We ran DFT (LDA) on a neutral S vacancy in W2SSe3 (space group Pmm2) (24-atom cell, from the pure elements) (remark: doubtful: it includes the strain energy of another functional's geometry) and found that its formation energy is 3.8 eV.

We ran r2SCAN+D3(BJ)-ATM on Sn substituting for Ta in TaZnAl2 (space group P4/mmm) (1 in 8) and found that its substitution energy is 2.7 eV.

When the MgLaRhSi₂ (100) surface (space group I-4m2) (6.2 Å film) is calculated with HISS (remark: doubtful: it includes the strain energy of another functional's geometry), the surface energy is 1.6 J/m2.

We ran DFT (LDA) on Ni substituting for Si in B20 CoSi (space group P213) (1 in 16) (remark: doubtful: it includes the strain energy of another functional's geometry) and found that its substitution energy is 2.1 eV.

When Pt₈LiCu₂₃ (space group P4/mmm) is calculated with r2SCAN+D3(BJ)-ATM, the density of states within about 0.4 eV of the Fermi level is 0.440 states/eV per atom.

We ran DFT-r2SCAN on TaNb2C3 (space group C2/m) and found that its lattice constant a is 5.476 Å, its lattice constant b is 9.506 Å and its lattice constant c is 5.474 Å.

We ran B1WC on ZnIn2SeS3 (space group Cm) (remark: doubtful: it includes the strain energy of another functional's geometry) and found that its energy of mixing from ZnIn2Se4 and ZnIn2S4 in the P-42m structure is 2.239 meV/atom.

We ran PET-OMat-S (machine-learned potential) on RuCo2CuAl4 (space group I4/mmm) and found that its bulk modulus is 165 GPa.

We ran rev-vdW-DF2 on an ultrathin sheet of SbSeO (space group C2) (2 layers) and found that its calculated smallest direct gap is 1.407 eV.

We ran DFT-PBEsol on In₃Bi₃Se₇S (space group R3m) and found that its formation energy is -0.4 eV/atom.

We ran DFT-r2SCAN on the Hf₃Zr₆N (010) surface (space group Cmc2₁) (8.4 Å film) and found that its work function is 3.5 eV.

We ran mBEEF on the monoclinic wolframite scandium niobate (010) surface (5.7 Å film) and found that its ionization potential is 8.3 eV.